First-principles data

wurtzite gallium nitride, fluorine-beryllium pair (F(i)–Be(Ga)), charge 0, C1 symmetry, local vibrational mode: the highest of 5 | DFT (r2SCAN) (remark: may lie within the host's longitudinal optical band) | squared amplitude of the normalised mass-weighted eigenvector on one N atom at a distance of 1.80 Å from the defect Be 0.50 | kinetic energy distribution (KED) fraction for the F atom in the defect 0.11 | kinetic energy distribution (KED) fraction for the Be atom in the defect 0.07 | squared amplitude of the normalised mass-weighted eigenvector on one N atom at a distance of 1.53 Å from the defect F 0.06 | squared amplitude of the normalised mass-weighted eigenvector on one N atom at a distance of 1.72 Å from the defect Be 0.03 | squared amplitude of the normalised mass-weighted eigenvector on one N atom at a distance of 1.74 Å from the defect Be 0.03